| formula | symmetry | system | theory | remark | result | experiment |
|---|---|---|---|---|---|---|
| SiH4 adsorbed on bare β-Si3N4(10-10) | - | coverage 0.76 per nm², intact | RPA@PBEsol//r2SCAN+rVV10 | not checked against measurements; at best metastable, as a reacted form is lower in r2SCAN+rVV10 | adsorption energy (negative if bound) -0.47 eV | - |
| the reaction CH3C(CH)CH2* → CH3C(CH)CH* + H* on N-terminated ε-TaN(10-11) | - | - | RPBE//rev-vdW-DF2 | - | activation barrier from the adsorbed reactant 0.48 eV | - |
| H/GaN(0001) | - | reaction H* + H* → H2(g) (recombinative desorption) at two neighbouring top atoms (Ga-H and Ga-H), 0.75 ML H coverage, 1.05 nm² surface cell | transition-state theory on RPBE//r2SCAN+rVV10 | r2SCAN+rVV10 missed its lab check on barriers | log10 of the rate constant of crossing the barrier in s⁻¹ (700 °C) 2.4; log10 of the rate constant of crossing the barrier in s⁻¹ (900 °C) 4.5; log10 of the rate constant of crossing the barrier in s⁻¹ (1100 °C) 6.0 | - |
| the gas-phase ion-pair formation e⁻ + SiF3Cl → SiF2Cl⁺ + F⁻ + e⁻ | - | - | ωB97M-V//ωB97X-D3(BJ) | not checked against measurements | thermochemical threshold energy at 0 K 12.02 eV | - |
| LuNiSn4 | Cmmm | after r2SCAN structural relaxation, unit cell with a < c < b | PBEsol | - | ballistic conductance per area (across the (001) plane) 0.428 ×10¹⁵ S/m²; ballistic conductance per area (across the (100) plane) 0.498 ×10¹⁵ S/m²; ballistic conductance per area (across the (010) plane) 0.202 ×10¹⁵ S/m²; ballistic conductance per area (across the (110) plane) 0.494 ×10¹⁵ S/m²; ballistic conductance per area (across the (101) plane) 0.456 ×10¹⁵ S/m²; ballistic conductance per area (across the (011) plane) 0.425 ×10¹⁵ S/m² | - |
| O atom elimination from MoO2ClI upon gas-phase electron capture to leave the MoOClI⁻ anion | - | - | CCSD(T)//ωB97X-D3(BJ) | not checked against measurements; some of this molecule's thresholds have a large triples correction | thermochemical threshold energy at 0 K 3.89 eV | - |
| single substitutional Ge impurity in the surface plane of W(100) | - | - | RPBE on rescaled rev-vdW-DF2 geometries | the same calculation in rev-vdW-DF2 missed its lab check on pure metals | substitution energy (Ge taken from solid Ge, W returned to solid W) -1.56 eV; segregation energy (from the like site 4.6 Å deep, negative if this site is favored) -3.11 eV | - |
| amorphous InGaZnO4 with a low mass density of 5.53 g cm⁻³ | - | In atom (bonded to 6 O; 2.57 Å from the defect) at interstitial H (charge +1; as a hydroxyl; nearest metals In at 2.6 Å, In at 2.6 Å, Zn at 2.8 Å, Ga at 3.0 Å and Ga at 3.0 Å) | r2SCAN | not checked against measurements; a learned potential made the glass; without the cell's charged background, about 0.2 eV higher per unit of positive charge; with the core hole its sign may differ | initial-state In 1s binding-energy shift (relative to its element's mean in the defect-free film) 0.22 eV; initial-state In 1s binding-energy shift (relative to the same atom without the defect) 0.42 eV | - |
| initial complex formed between Co(CO)3 and HI in the gas phase before the oxidative-addition step that yields CoHI(CO)3 | - | in the doublet electronic state | ωB97M-V//ωB97X-D3(BJ) | not checked against measurements | enthalpy at 298 K relative to the separated reactants -31.5 kJ/mol | - |
| pristine rhodium (111) substrate | - | surface Rh atom (bonded to 9 Rh, and to C of the adsorbate; 0.2 Å above the adsorbate-free surface's top heavy atom; one of 2 alike) beside intact adsorbed aniline, adsorbed at an areal density of 1.01/nm² | r2SCAN on r2SCAN+rVV10 geometries | - | Bader charge of Rh (ground state) 0.03 e; Bader charge of Rh (with the core hole, counting its charge) -0.09 e; range of the initial-state Rh 3d5/2 shifts over the like atoms (highest less lowest) 0.08 eV | - |
| chlorine at the coincidence interface joining Cu(111) to bcc Ta(110) | - | areal solute density 1/0.78 nm⁻², commensurate 14:10 surface cells, θ = 10.2°, ε(Ta) = 3.1%, -2.7% | r2SCAN | this method missed its lab check; an idealized interface, with no sites tried inside the Ta; the conductor would break within itself first | Rice-Wang change in the work of separation per solute atom (negative if embrittling) (solute on the Cu fracture surface) -2.77 eV; change in the work of separation per area (solute on the Cu fracture surface) -0.57 J/m² | - |
| gaseous Te(SiMe3) | - | name: (trimethylsilyl)tellurium | ωB97M-V//ωB97X-D3(BJ) | not checked against measurements | vertical ionization energy 8.16 eV; adiabatic ionization energy 7.92 eV; vertical electron affinity 1.97 eV; adiabatic electron affinity 2.13 eV; anion vertical detachment energy 2.29 eV | - |
| c-elemental silicon | - | Nb at an interstitial site, total magnetic moment 3 μB for q = +2 and 2 μB for q = +1 | r2SCAN | this method missed its lab check | transition level above valence band (+2/+1) 0.00 eV; transition level below conduction band (+2/+1) 0.77 eV | Si (Fd-3m): defect level above the valence band = 0.18 eV (single crystal, for Nb, double donor, interstitial, DLTS) |
| zinc(II) oxide | P63mc | 1/3[1-100](0001) slip, glide set | r2SCAN | not checked against measurements | unstable stacking fault energy (relaxed only along the normal) 1014 mJ/m²; fraction of the slip at the energy's maximum (relaxed only along the normal) 0.5; greatest restoring stress (relaxed only along the normal) 17.72 GPa; fault energy after the whole slip (relaxed only along the normal) 68.9 mJ/m² | - |
| pair of neutral S and Fe atoms in vacuum | - | lowest electronic state found, relative to the separated-atom limit | scalar-relativistic ωB97M-V | not checked against measurements | interaction energy (1.1 Å apart) 35.72 eV; interaction energy (1.2 Å apart) 21.95 eV; interaction energy (1.3 Å apart) 12.87 eV; interaction energy (1.4 Å apart) 6.832 eV; interaction energy (1.5 Å apart) 2.895 eV; interaction energy (1.6 Å apart) -0.064 eV | - |
| 4H-SiC (P63mc) doped with tin to 1.0×10²¹ cm⁻³ (2.08% of the carbon sites) | - | neutral impurity under periodic boundary conditions, hexagonal-layer site surrounded by 4 Si, site-symmetry group 3m, cell held at the undoped r2SCAN lattice, without spin-orbit coupling | r2SCAN | not checked against measurements; another form is close in energy, and other methods may prefer it | shift on doping of the lowest level into which the conduction band edge splits -0.239 eV; spectral weight of the lowest level into which the conduction band edge splits 27 %; shift on doping of the second-lowest level into which the conduction band edge splits 0.041 eV; spectral weight of the second-lowest level into which the conduction band edge splits 68 % | - |